bare wurtzite ZnO(10-10), ordered monolayer of the carboxylic acid C7HF5O2 (R-COOH → RCOO* + H*, R = pentafluorophenyl, H* on a surface anion), 3.98 molecules per nm², 2 per cell | rev-vdW-DF2 (remark: this kind of calculation missed its lab check; such tilts were far too large) | mean tilt angle θ of the tails relative to the surface normal: 10 deg
pristine (10-10) facet of Ru, ordered monolayer of the phosphonic acid C12H27O3P (R-PO(OH)2 → RPO3H* + ½ H2, R = dodecyl), 3.49 molecules/nm², 2 per cell | rev-vdW-DF2 (remark: this kind of calculation missed its lab check; such tilts were far too large) | mean tilt angle θ of the tails relative to the surface normal: 52.5 deg
pristine (111) facet of Ir, ordered monolayer of the phosphonic acid C12H11O3P (R-PO(OH)2 → RPO3H* + ½ H2, R = biphenyl-4-yl), 5.24 molecules/nm², 2 per cell | rev-vdW-DF2 (remark: this kind of calculation missed its lab check; such tilts were far too large) | mean tilt angle θ of the tails relative to the surface normal: 2 deg
bare hexagonal La2O3(0001), ordered monolayer of the sulfonic acid C18H38O3S (R-SO3H → RSO3* + H*, R = octadecyl, H* on a surface anion), 3.74 molecules per nm², 2 per cell | rev-vdW-DF2 (remark: this kind of calculation missed its lab check; such tilts were far too large; includes a rearrangement of the surface) | mean tilt angle θ of the tails relative to the surface normal: 47.5 deg
pristine (111) facet of Ni, ordered monolayer of the amine C12H27N (R-NH2 → RNH2*, R = dodecyl), 5.5 molecules/nm², 2 per cell | rev-vdW-DF2 (remark: this kind of calculation missed its lab check; such tilts were far too large) | mean tilt angle θ of the tails relative to the surface normal: 21 deg
bare Ag(111), ordered monolayer of the carboxylic acid C13H23F3O2 (R-COOH → RCOO* + ½ H2, R = 12,12,12-trifluorododecyl), 3.97 molecules per nm², 2 per cell | rev-vdW-DF2 (remark: this kind of calculation missed its lab check; such tilts were far too large) | mean tilt angle θ of the tails relative to the surface normal: 44 deg
bare (001)-oriented monoclinic HfO2 surface, ordered monolayer of the phosphonic acid C11H23O3P (R-PO(OH)2 → RPO3H* + H*, R = undec-10-enyl, H* on a surface anion), 2.53 molecules/nm², 2 per cell | rev-vdW-DF2 (remark: this kind of calculation missed its lab check; such tilts were far too large; protons moved, so the layer isn't quite the equation's product; includes a rearrangement of the surface) | mean tilt angle θ of the tails relative to the surface normal: 62.5 deg